formula	symmetry	system	functional	remark	result
tetragonal HfSiO4	I4_1/amd	vanadium replacing Hf, defect charge 0, total spin 1/2, point symmetry close to D2d	DD-PBE0 on HSE06 geometries	-	N↑ − N↓ summed over all Hf atoms 0.00 electrons; N↑ − N↓ summed over all O atoms -0.06 electrons; N↑ − N↓ summed over all Si atoms 0.00 electrons; N↑ − N↓ summed over all V atoms 1.05 electrons
baddeleyite-type HfO2	-	Sc–Li defect pair (Sc_Hf–Li_i), q = +1, S = 1/2, approximately C1 symmetry	PBEsol on HSE06 geometries	-	N↑ − N↓ summed over all Hf atoms -0.04 electrons; N↑ − N↓ summed over all Li atoms 0.00 electrons; N↑ − N↓ summed over all O atoms 1.05 electrons; N↑ − N↓ summed over all Sc atoms -0.01 electrons
alpha-quartz SiO2	P3221	Hf on Si's site next to Mg on Si's site, charge -1, spin 1/2, about C1 symmetry	PBEsol on HSE06 geometries	HSE06, which gave the structure, may spread the hole too far	N↑ − N↓ summed over all Hf atoms 0.00 electrons; N↑ − N↓ summed over all Mg atoms -0.01 electrons; N↑ − N↓ summed over all O atoms 1.00 electrons; N↑ − N↓ summed over all Si atoms 0.01 electrons
ordered Hf0.5Zr0.5O2	Pc	W–vacancy defect pair (WHf–VHf), spin-1/2 center of approximate C1 symmetry in the -3 charge state, polar o-phase, Hf and Zr ordered on alternate (001) planes	r²SCAN on HSE06 geometries	-	N↑ − N↓ summed over all Hf atoms 0.01 electrons; N↑ − N↓ summed over all O atoms 0.22 electrons; N↑ − N↓ summed over all W atoms 0.72 electrons; N↑ − N↓ summed over all Zr atoms 0.05 electrons